{"compound": "Co₂OF₃", "space_group": "#63", "method": "r2SCAN+U", "volume per atom [Å^3/atom]": 11.1}
{"compound": "Sc₄CuAu₂Ga intermetallic", "space_group": "#166", "method": "r2SCAN", "volume per atom [Å^3/atom]": 18.7}